Simulation summary

NaAlMo$_{2}$O$_{8}$ (space group C2/c, No. 15) / r2SCAN / static relative permittivity: 7.6
BiPdSbO$_{6}$ (space group P312, No. 149) / r2SCAN / static relative permittivity: 23.2
InIrSe$_{3}$ (space group R$\bar{3}$, No. 148) / r2SCAN and r2SCAN+rVV10 / static relative permittivity: 22.1
RhSi$_{3}$P$_{2}$ (space group P1, No. 1) / r2SCAN / static relative permittivity: 19.5